Computed values

| crystal | space group | system | theory | result |
|---|---|---|---|---|
| CuAu-I-type GaSb0.5As0.5 | - | gap: HSE06, wavelength: 589, thickness: 500 | an independent-particle absorption spectrum (r2SCAN, shifted to HSE06's gap) | calculated absorption onset relative to the band gap 0.10 eV; RI at 589 nm 4.29; optical anisotropy Δn (589 nm) 0.048 |
| orthorhombic AgPS | Pnma | gap: HSE06, wavelength: 589, thickness: 500 | an independent-particle absorption spectrum (r2SCAN, shifted to HSE06's gap) | calculated absorption onset relative to the band gap 0.26 eV; RI at 589 nm 3.14; optical anisotropy Δn (589 nm) 0.621 |
| orthorhombic GeO8Ti3 | Cmmm | gap: HSE06, wavelength: 589, thickness: 500 | an independent-particle absorption spectrum (r2SCAN+rVV10, shifted to HSE06's gap) | calculated absorption onset relative to the band gap 0.64 eV; RI at 589 nm 2.43; optical anisotropy Δn (589 nm) 0.175 |
| tetragonal As4Ba2Fe2O11 | I4/mcm | gap: HSE06, wavelength: 589, thickness: 500 | an independent-particle absorption spectrum (r2SCAN+U, shifted to HSE06's gap) | calculated absorption onset relative to the band gap 0.08 eV; RI at 589 nm 2.00; optical anisotropy Δn (589 nm) 0.016 |
| BaSrLuBiO6 | Pc | gap: HSE06, wavelength: 302, thickness: 500 | an independent-particle absorption spectrum (r2SCAN, shifted to HSE06's gap) | calculated absorption onset relative to the band gap 0.23 eV; RI at 302 nm 2.70; optical anisotropy Δn (302 nm) 0.046 |
| tetragonal AgAs2In3S2 | P-4m2 | gap: HSE06, wavelength: 589, thickness: 500 | an independent-particle absorption spectrum (r2SCAN+rVV10, shifted to HSE06's gap) | calculated absorption onset relative to the band gap 0.03 eV; RI at 589 nm 3.07; optical anisotropy Δn (589 nm) 0.009 |
| rhombohedral AsGaSZn | R3m | gap: own, wavelength: 589, thickness: 500 | r²SCAN | calculated absorption onset relative to the band gap 0.11 eV; calculated Kane parameter Ep for the transition across the lowest direct bandgap 5.83 eV; RI at 589 nm 3.00; optical anisotropy Δn (589 nm) 0.195 |
| monoclinic digallium tritelluride | Cc | - | an independent-particle absorption spectrum (r2SCAN, shifted to HSE06's gap) | calculated absorption onset relative to the band gap 0.41 eV; optical anisotropy Δn (589 nm) 0.463; RI at 589 nm 3.93 |